{"compound": "Fr2AgBiBr3Cl3", "space_group": "Fmm2, orthorhombic", "method": "PET-MAD-S 1.6 (machine-learned potential)", "remark": "doubtful: the cell and its end members may not have kept one structure", "ΔH_mix relative to Fr2AgBiCl6 (Fm-3m) and Fr2AgBiBr6 (Fm-3m) [meV atom⁻¹]": 5.812}